Calculated properties

* WTaCSi (space group R3m, no. 160): PET-OMAD-S (machine-learned potential) elastic constant C11 206.2 GPa, elastic constant C12 164.4 GPa, elastic constant C13 227.3 GPa, elastic constant C33 356.5 GPa, elastic constant C44 -46.09 GPa
* Ga2CGe (space group P6_3/mmc, no. 194): PET-OMat-S (machine-learned potential) elastic constant C11 72.43 GPa, elastic constant C12 174.9 GPa, elastic constant C13 30.83 GPa, elastic constant C33 144.1 GPa, elastic constant C44 19.26 GPa
* strontium ruthenium titanium oxide Sr2RuTiO6 (space group I4/m, no. 87): MACE-MPA-0 (machine-learned potential) elastic constant C11 236.1 GPa, elastic constant C12 107.2 GPa, elastic constant C13 117.5 GPa, elastic constant C33 257.5 GPa, elastic constant C44 -39.61 GPa
* lutetium zirconium selenide Lu3ZrSe4 (space group Pm-3m, no. 221): PET-OMAD-S (machine-learned potential) elastic constant C11 191.3 GPa, elastic constant C12 21.95 GPa, elastic constant C44 -5.55 GPa
* bct tin (space group I4/mmm, no. 139): GFN1-xTB (tight binding) elastic constant C11 136.1 GPa, elastic constant C12 169.6 GPa, elastic constant C13 153.5 GPa, elastic constant C33 269.6 GPa, elastic constant C44 117.8 GPa
* magnesium titanate (space group P4mm, no. 99): GGA-PBEsol (remark: doubtful: the cell is unstable against strain in DFT) elastic constant C11 178.4 GPa, elastic constant C12 38.24 GPa, elastic constant C13 49.48 GPa, elastic constant C33 69.11 GPa, elastic constant C44 -156.9 GPa
* Ga-Sn compound GaSn2 (space group Fm-3m, no. 225): GGA-PBEsol elastic constant C11 56.90 GPa, elastic constant C12 46.27 GPa, elastic constant C44 -5.71 GPa
* sodium molybdenum carbide NaMoC3 (space group Pm-3m, no. 221), on the lattice of NaMoO3: LDA elastic constant C11 585.4 GPa, elastic constant C12 87.34 GPa, elastic constant C44 -18.63 GPa
* SiGa (space group F-43m, no. 216): PET-OMAD-S (machine-learned potential) elastic constant C11 59.91 GPa, elastic constant C12 64.15 GPa, elastic constant C44 -21.73 GPa
* RbCdCl3 (space group P63mc): PET-OMAD-S+D3(BJ) (machine-learned potential) elastic constant C11 39.68 GPa, elastic constant C12 14.70 GPa, elastic constant C13 10.60 GPa, elastic constant C33 39.65 GPa, elastic constant C44 -6.77 GPa
* Mg2PI (space group R3m, no. 160): SevenNet-l3i5+D3(BJ) (machine-learned potential) elastic constant C11 63.66 GPa, elastic constant C12 38.39 GPa, elastic constant C13 17.96 GPa, elastic constant C33 59.29 GPa, elastic constant C44 -0.73 GPa
* silver magnesium gallium germanide AgMgGa2Ge2 (space group P3m1, no. 156): PET-OMat-S (machine-learned potential) elastic constant C11 55.16 GPa, elastic constant C12 85.86 GPa, elastic constant C13 49.53 GPa, elastic constant C33 53.49 GPa, elastic constant C44 12.73 GPa
* SnO2 (space group P3221): LDA elastic constant C11 25.30 GPa, elastic constant C12 34.48 GPa, elastic constant C13 17.22 GPa, elastic constant C33 32.14 GPa, elastic constant C44 -11.38 GPa
* copper zinc carbide CuZn7C2 (space group P4/mmm, no. 123): PET-OMat-S (machine-learned potential) elastic constant C11 91.92 GPa, elastic constant C12 61.44 GPa, elastic constant C13 69.54 GPa, elastic constant C33 151.0 GPa, elastic constant C44 19.27 GPa
* CSiO4 (space group F-43m, no. 216): AM05 elastic constant C11 220.0 GPa, elastic constant C12 147.3 GPa
* lanthanum lutetium oxide La5LuO9 (space group R3, no. 146): MACE-MPA-0 (machine-learned potential) elastic constant C11 164.8 GPa, elastic constant C12 114.1 GPa, elastic constant C13 57.58 GPa, elastic constant C33 115.7 GPa, elastic constant C44 37.97 GPa
* ordered Rb0.8Li0.2F (space group R-3m, no. 166): SevenNet-0 (machine-learned potential) elastic constant C11 -5.91 GPa, elastic constant C12 58.13 GPa, elastic constant C13 18.67 GPa, elastic constant C33 45.69 GPa, elastic constant C44 12.82 GPa
* BaReO3 (space group P63/mmc): SevenNet-l3i5 (machine-learned potential) (remark: doubtful: it relaxed to a cell whose proportions differ from the given one's by over 8%) elastic constant C11 132.4 GPa, elastic constant C12 72.62 GPa, elastic constant C13 5.16 GPa, elastic constant C33 282.8 GPa, elastic constant C44 -16.60 GPa
* KSrTiBiO6 (space group F-43m, no. 216): SevenNet-0 (machine-learned potential) elastic constant C11 248.7 GPa, elastic constant C12 67.88 GPa, elastic constant C44 -4.51 GPa
* InAl2P2N (space group P3m1, no. 156): GGA-PBEsol (remark: doubtful: the cell is unstable against strain in DFT) elastic constant C11 94.01 GPa, elastic constant C12 99.31 GPa, elastic constant C13 63.76 GPa, elastic constant C33 195.5 GPa, elastic constant C44 33.75 GPa
* cesium bismuth oxide CsBiO2 (space group P4mm, no. 99): MACE-MPA-0 (machine-learned potential) elastic constant C11 39.31 GPa, elastic constant C12 71.71 GPa, elastic constant C13 24.73 GPa, elastic constant C33 30.43 GPa, elastic constant C44 19.29 GPa
* magnesium hafnate (space group P4mm, no. 99): PBE+D3(BJ) (remark: doubtful: the cell is unstable against strain in DFT) elastic constant C11 214.0 GPa, elastic constant C12 28.91 GPa, elastic constant C13 90.92 GPa, elastic constant C33 99.37 GPa, elastic constant C44 -114.7 GPa
* CaZn3S3Se (space group P3m1, no. 156): PET-OMat-S (machine-learned potential) elastic constant C11 78.96 GPa, elastic constant C12 38.86 GPa, elastic constant C13 34.85 GPa, elastic constant C33 108.7 GPa, elastic constant C44 -129.5 GPa
* ordered Al0.5In0.5N (space group P4/nmm, no. 129): PET-MAD-S 1.6 (machine-learned potential) elastic constant C11 437.3 GPa, elastic constant C12 58.24 GPa, elastic constant C13 135.6 GPa, elastic constant C33 279.0 GPa, elastic constant C44 -84.60 GPa